DFT results

Formula, Space group, System, Functional, Result
GeSi2O6, C2, +1% biaxial strain in the (001) plane, DFT (PBEsol), "energy relative to the unstrained cell 0.278 meV/atom; mean in-plane stress, positive in tension 0.696 GPa"
IGZO (InGaZnO4), "R3m, No. 160", (0001)-plane biaxial strain: -1.2%, DFT (PBE), "energy relative to the unstrained cell 2.830 meV/atom; mean in-plane stress, positive in tension -3.103 GPa"
CoNiSi4 (cobalt nickel silicide), "R-3m, No. 166", (0001)-plane biaxial strain: +1%, GFN1-xTB (tight binding), "energy relative to the unstrained cell 1.910 meV/atom; mean in-plane stress, positive in tension 1.956 GPa"
Pb2ZrTiO6, P4mm, +2.4% biaxial strain in the (001) plane, r²SCAN+rVV10, "energy relative to the unstrained cell 9.695 meV/atom; mean in-plane stress, positive in tension 4.924 GPa"
WMoO6, P21/m, -1.5% biaxial strain in the (001) plane, DFT (PBEsol), "energy relative to the unstrained cell 4.997 meV/atom; mean in-plane stress, positive in tension -3.657 GPa"
Mg2Zn5O7 (magnesium zinc oxide), "Cm, No. 8", (001)-plane biaxial strain: +1.2%, rigid-ion Morse (force field), "energy relative to the unstrained cell 2.328 meV/atom; mean in-plane stress, positive in tension 2.652 GPa"
Sn5SiGe6, P3m1, +3% biaxial strain in the (11-20) plane, PET-OMat-S (machine-learned potential), "energy relative to the unstrained cell 14.97 meV/atom; mean in-plane stress, positive in tension 2.688 GPa"
Ti2NbCo8Cu intermetallic, "Pmm2, No. 25", (001)-plane biaxial strain: -2%, MACE-MPA-0 (machine-learned potential), "energy relative to the unstrained cell 8.015 meV/atom; mean in-plane stress, positive in tension -5.296 GPa"
GaIn2PSb2, "I-4m2, No. 119", -2% [001] uniaxial strain, DFT (PBEsol), "energy relative to the unstrained cell 1.807 meV/atom; uniaxial stress, positive in tension -0.963 GPa"
PbSnSSe, Pmm2, -2.25% biaxial strain in the (001) plane, DFT (LDA), "energy relative to the unstrained cell 9.337 meV/atom; mean in-plane stress, positive in tension -2.649 GPa"
ZrTaC2 (zirconium tantalum carbide), "P4/mmm, No. 123", "+1.6% biaxial strain in (001), no Poisson relaxation", PET-MAD-S 1.6 (machine-learned potential), "energy relative to the unstrained cell 11.31 meV/atom; mean in-plane stress, positive in tension 9.040 GPa"
ordered GaSe0.25S0.75, "P3m1, No. 156", "+1.6% biaxial strain in (0001), no Poisson relaxation", PET-MAD-S 1.6+D3(BJ) (machine-learned potential), "energy relative to the unstrained cell 5.126 meV/atom; mean in-plane stress, positive in tension 2.204 GPa"